According to LAK, Cd4TeO3 (P-43m) (remark: doubtful: it includes the strain energy of another functional's geometry) has an excess enthalpy over a mechanical mixture of F-43m CdTe and F-43m CdO of 171.5 meV per atom.